Calculated properties

According to rev-vdW-DF2, a neutral Sn self-interstitial in La8Sn5P in I-4, tetragonal (28-atom cell, from the pure elements) (remark: doubtful: it includes the strain energy of another functional's geometry) has an energy of formation of 0.97 eV.
At the DFT-r2SCAN level, a neutral vacancy on the O sublattice (next to 2 Ta) in Ba2ScTaO6 in P4/mmm, tetragonal (40-atom cell, from the pure elements) shows an energy of formation of 6.82 eV.
According to vdW-DF-cx, a neutral H interstitial in Mg4Pd3 in R-3 (28-atom cell, Pd-rich) (remark: doubtful: it includes the strain energy of another functional's geometry) has an energy of formation of 0.03 eV.
According to DFT-r2SCAN, a neutral In vacancy (site 2 of 2) in InGaBAs3 in P1 (24-atom cell, from the pure elements) (remark: doubtful) has an energy of formation of 2.04 eV.
At the DFT-HSE06 level, a neutral vacancy on the In sublattice (next to 1 P and 3 Sb) in InGaPSb in Cm, monoclinic (36-atom cell, from the pure elements) (remark: doubtful: it includes the strain energy of another functional's geometry) shows an energy of formation of 2.59 eV.
At the DFT-r2SCAN level, a neutral Sb-on-Sr antisite (site 1 of 2) in Sr8BiSb5 in I-4 (28-atom cell, from the pure elements) shows an energy of formation of 1.97 eV.
At the r²SCAN+SOC level, a neutral vacancy on the Ag sublattice in BaLa3Ag4 in P4/mmm, tetragonal (32-atom cell, from the pure elements) shows an energy of formation of 0.96 eV.
According to DFT-r2SCAN, a neutral vacancy on the Cu sublattice in SrCuInSe3 in P21/m, monoclinic (24-atom cell, from the pure elements) has an energy of formation of 0.48 eV.
At the MACE-MPA-0+D3(BJ) (machine-learned potential) level, a neutral Ag antisite on the Li site in LiAgBi2Se4 in P2/m, monoclinic (32-atom cell, from the pure elements) shows an energy of formation of 1.82 eV.
At the DFT-r2SCAN level, a neutral vacancy on the In sublattice in Cs2InF5 in P4/mmm, tetragonal (32-atom cell, from the pure elements) shows an energy of formation of 13.82 eV.
At the MS-PBEl level, a neutral As interstitial in Sr5Si2As in I4/mcm (32-atom cell, from the pure elements) (remark: doubtful: it includes the strain energy of another functional's geometry) shows an energy of formation of -0.60 eV.
At the r²SCAN+SOC level, a neutral vacancy on the Au sublattice (next to 8 Au and 6 Mg) in Mg2Au4Sn in C2/m, monoclinic (42-atom cell, from the pure elements) (remark: doubtful: it includes the strain energy of another functional's geometry) shows an energy of formation of 0.51 eV.